Computed values

When monoclinic MnPd2Co3 (space group No. 12) is calculated with HSE06 hybrid DFT, the volume is 14.0 Å³ per atom.